Simulation summary

## ordered In$_{0.25}$Al$_{0.75}$As in Cm
PBEsol results
cell parameter a: 13.55 angstrom
lattice parameter b: 4.087 angstrom
c lattice constant: 7.076 angstrom
ρ$_{calc}$: 4.264 g cm⁻³
mean nearest-neighbour (NN) spacing: 2.472 angstrom
lattice parameter β (conventional cell): 100.0 degrees

## vanadium niobium oxide (VNbO$_4$) in P$\bar{4}$2$_1$m
SevenNet-l3i5 (machine-learned potential) results
frequency of the lowest Γ-point optical mode (negative values denote imaginary frequencies): 74.48 1/cm